Compound & Space group & Case & Method & Remark & Result \\
\hline
GaBN$_2$ & #160 & - & GW (G0W0@PBEsol) & - & calculated direct gap E$_g$,dir 4.821 eV \\
Mg$_2$CuAlTe$_4$ & #121 & - & LDA & - & CBM effective mass 0.14 m0 \\
GaSCl & #38 & - & HSE06+D3 & - & lattice constant a 3.585 Å; lattice parameter b 7.114 Å; lattice parameter c 6.611 Å; ρ$_{calc}$ 2.703 g/cc; average nearest-neighbor distance 2.143 Å; shortest Cl nearest-neighbour distance 2.123 Å \\
TiMoPt$_4$Ag$_2$ & #115 & in the TiMoCo$_4$Ag$_2$ lattice & r²SCAN+rVV10 & - & electronic density of states near the Fermi level (within about 0.2 eV) 1.010 states/eV per atom \\
Mo$_2$VS$_6$ & #12 & - & HSE06 & doubtful: the run may have ended in a false, metastable or unconverged electronic or spin state & maximum local spin moment 0.103 Bohr magnetons \\
molybdenum & #229 & - & r2SCAN & - & electronic density of states near the Fermi level (within about 0.2 eV) 0.575 states/eV per atom; avg. Fermi velocity v$_F$ 8.302 10⁵ m/s \\
Au2InPd7Sn2 & Cm & at 10 GPa & r2SCAN & - & longest center-to-vertex distance in the In coordination polyhedron 3.029 Å; volume change -5.801 % \\
CsMg$_3$ZnPAs$_2$ & #25 & -0.5% equibiaxial strain in (010) & GAM & - & reciprocal of the direction-averaged inverse hole effective mass 0.419 m0; median energy of optical excitations 3.838 eV; ΔE vs. the undeformed cell 0.356 meV per atom; mean in-plane normal stress in the tension-positive convention -0.356 GPa \\
Hg3Zn2S5 & R3m & +1% biaxial strain in the (11-20) plane & optPBE-vdW & - & volume 25 Å³/atom \\
BeCu2GeSe4 & Ama2 & - & PBEsol & - & ΔH$_f$ -0.3 eV atom⁻¹ \\
PbHg5S4Se2 & P3m1 & - & PET-OMat-S (machine-learned potential) & without LO-TO splitting & ω$_{max}$(Γ) 243 cm^-1 \\
Hf3ZrS8 & R-3m & +2.4% uniaxial strain along [1-100] & LDA & - & calculated direct gap E$_g$,dir 0.878 eV \\
gadolinium niobate & #15 & +2% axial strain in the [010] direction & HSE06 & - & reciprocal of the direction-averaged inverse hole effective mass 1.565 m0; maximum local spin moment 6.939 Bohr magnetons \\
Sr3WSe6 & C2/m & - & HSE06 & doubtful: it includes the strain energy of another functional's geometry & ΔH$_f$ -1.2 eV atom⁻¹ \\
Sr$_2$BiSbO$_4$BrCl & #6 & - & r2SCAN & - & reciprocal of the direction-averaged inverse hole effective mass 1.502 m0 \\
tetragonal CHN & - & - & HSE06+D3 & - & calculated energy gap 8.3 eV \\
Hf$_2$MnFe$_3$ & #166 & - & PET-OMat-S (machine-learned potential) & - & volume 14 Å³/atom \\
Tl$_2$CaMn$_2$Te$_4$ & #12 & - & r2SCAN & - & ρ$_{calc}$ 5.979 g/cc; average nearest-neighbor distance 2.932 Å; lattice constant a 16.81 Å; lattice parameter b 4.419 Å; lattice parameter c 8.479 Å; cell angle beta (conventional cell) 109.5 ° \\
SnGeSi$_4$ & #164 & - & MS1 & - & volume 23 Å³/atom \\
YAlI & #164 & - & LDA & - & electronic density of states near the Fermi level (within about 0.2 eV) 0.382 states/eV per atom \\
NiGa$_3$ & #136 & - & PET-OMat-S (machine-learned potential) & - & volume 16 Å³/atom \\
BaMnNiAs$_2$ & #119 & magnetic configuration: parallel & HSE06 & - & calculated energy gap 0.0 eV \\
La$_4$GaSnGe$_4$ & #83 & - & optPBE-vdW & doubtful & electronic density of states near the Fermi level (within about 0.2 eV) 0.484 states/eV per atom \\
Zr$_6$AuSn & #200 & - & HSE06 & - & calculated energy gap 0.0 eV \\
YPd$_2$Bi & #123 & P4/mmm ordering, 33% unlike pairs & PBEsol & doubtful & electronic density of states near the Fermi level (within about 0.4 eV) 0.517 states/eV per atom \\
NaAgTa$_2$N$_4$ & #1 & P = 4 GPa & PBEsol & - & CBM effective mass 0.52 m0 \\
Ag$_7$Ge & #225 & -0.5% equibiaxial strain in (001) & HSE06 & - & electronic density of states near the Fermi level (within about 0.2 eV) 0.302 states/eV per atom \\
Co5Ni & Cmmm & - & r2SCAN & - & lattice constant a 3.510 Å; lattice parameter b 10.48 Å; lattice parameter c 3.514 Å; ρ$_{calc}$ 9.080 g/cc; average nearest-neighbor distance 2.474 Å; shortest Co nearest-neighbour distance 2.474 Å \\
Cs$_2$Rb$_2$HgSb$_2$ & #166 & +2% equibiaxial strain in (0001) & r2SCAN & - & volume 55 Å³/atom \\
hexagonal strontium nickelate & #194 & - & r²SCAN+rVV10 & - & volume 12 Å³/atom \\
C$_{18}$H$_{22}$Al$_2$O$_4$Se$_2$ & #2 & P = 3 GPa & r²SCAN+D3(BJ) & - & calculated energy gap 3.6 eV \\
Ti$_2$CoN$_2$ & #139 & - & r²SCAN-L & - & electronic density of states near the Fermi level (within about 0.2 eV) 0.300 states/eV per atom; spin polarization near the Fermi level 60.26 % \\